Calculated properties

formula	symmetry	functional	calculated VBM–CBM gap [eV]	lab value
pyrochlore lanthanum hafnium oxide	-	DD-RSH-CAM	7.31	La2Hf2O7 (pyrochlore, Fd-3m): optical gap = 5.55 eV (film, indirect, annealed at 950 C, transmittance Tauc plot)
ScCuGa$_2$	No. 166	LDA	0.00	-